PBEsol ΔSCF on HSE06 geometries predicts that a Si atom (bonded to 3 O at 1.62 to 1.64 Å and 1 Si at 2.54 Å; 1.4 Å from the defect's centre; 2.2 Å into the amorphous SiO2 from the interface) at an O vacancy (charge 0; 0.9 Å into the amorphous SiO2 from the interface) in a stack of SiO<sub>2</sub> on (110)-oriented Si (remark: atoms' shifts narrowly missed their lab check; one small model of the interface; the frozen core made Si's shifts 12% too large in test molecules) has a defect-induced shift in the Si 2p binding energy of the same atom of -0.76 eV, an initial-state contribution to the Si 2p core-level shift relative to the same atom without the defect of 0.21 eV and a final-state relaxation contribution to the Si 2p BE shift vs. the same atom with no defect of -0.97 eV.

HSE06 ΔSCF predicts that a Si atom (bonded to 3 C at 1.87 to 1.88 Å and 1 Si at 2.17 Å; bonded to the added Si; 1.9 Å into the 4H-SiC from the interface) at Si on C's site (charge 0; 3.7 Å into the 4H-SiC from the interface) in a stack of SiO<sub>2</sub> on (11-20) 4H-SiC (remark: atoms' shifts narrowly missed their lab check; one small model of the interface; the frozen core made Si's shifts 12% too large in test molecules) has a defect-induced shift in the Si 2p binding energy of the same atom of -0.69 eV.